[DFT-PBE] MnPdNiAl (P4mm), (110) surface, 6.3 Å film: work function φ = 4.56 eV
[PBEsol+SOC] NiCu2, (010) film, about 7 Å thick: work function φ = 4.85 eV
[DFT-r2SCAN] PtNiAl₂(100) slab (#31), 4.1 Å thick layer: work function φ = 4.80 eV
[DFT-r2SCAN] ScZrGa2Ge2 (Amm2), (010) surface, 7.7 Å film: work function φ = 4.11 eV
[DFT-PBE] ordered Hf₀.₅Ti₀.₅Si₂(010) slab (#38), 3.6 Å thick layer: work function φ = 4.52 eV
[DFT-PBE] NiAl₂(001) slab (#71), 12.0 Å thick layer: work function φ = 4.11 eV
[DFT (LDA)] B2 cobalt aluminide(110) slab (#221), 9.9 Å thick layer: work function φ = 5.12 eV
[DFT (LDA)] TiSn2Se6 (R-3), sheet, 2 layers: work function φ = 6.13 eV